Simulation summary

* GaInO4Zn in R3m, no. 160, Hf_Ga, ordered approximant, net defect charge +1 e, 1×10²⁶ defects/m³, e-ph scattering omitted: HSE06 (partly with r2SCAN force constants) + T-matrix and Boltzmann transport (remark: the same calculation in r2SCAN missed its lab check on dopants that give free carriers; the defect's scattering is probably a little low; the real, disordered material conducts heat much less well) average rate of phonon scattering by defects at 0.5 THz from bond-stiffness changes alone 0.0035 ns⁻¹, average rate of phonon scattering by defects at 1 THz from bond-stiffness changes alone 0.054 ns⁻¹, average rate of phonon scattering by defects at 1.5 THz from bond-stiffness changes alone 0.28 ns⁻¹, average rate of phonon scattering by defects at 2 THz from bond-stiffness changes alone 0.96 ns⁻¹, average rate of phonon scattering by defects at 3 THz from bond-stiffness changes alone 31 ns⁻¹, average rate of phonon scattering by defects at 4 THz from bond-stiffness changes alone 19 ns⁻¹
* wurtzite Al0.75Sc0.25N with Si on 6.25% of the cation sites and compensating vacancies on 2.08% of the cation sites, (0001) film at -2% biaxial strain, one quasi-random Al32Sc12Si3N48 cell: DFT-LDA (remark: not checked against measurements) piezoelectrically stiffened longitudinal sound velocity along the c axis 9.37 km s⁻¹
* a single Ir adatom on Cu(111) under 1.5% of biaxial compression: r2SCAN+rVV10 minimum adatom–Cu distance at the TS of the lowest-barrier hop 2.36 Å, elevation above the unadsorbed surface's outermost atom at the activated state of the easiest hop 1.82 Å, Bader charge at the transition state of the lowest-barrier hop -0.37 e, unsigned Hirshfeld spin moment of the adatom in the transition state for the easiest hop 1.17 μB
* amorphous Al2O3 with 7.2 OH per nm², reaction AlMe3 → AlMe2* + Me* (AlMe3 = trimethylaluminium) at a full inhibitor layer of aniline (bound by aniline + OH* → C6H6N* + H2O; 4.5 per nm²), less one molecule per cell,, 1.11 nm² cell, gas at 10 Pa: transition-state theory on optB88-vdW//r2SCAN+rVV10 (remark: not checked against measurements; one patch of a glass that a learned potential made; the product can fall back, so it assumes a further step that takes 1 s; the slab has a lower form; with estimated vibrations) common logarithm of the net per-site reaction rate in s⁻¹ at 150 °C, competition from other reactions ignored -1.6, common logarithm of the net per-site reaction rate in s⁻¹ at 250 °C, competition from other reactions ignored -4.0, common logarithm of the net per-site reaction rate in s⁻¹ at 350 °C, competition from other reactions ignored -5.9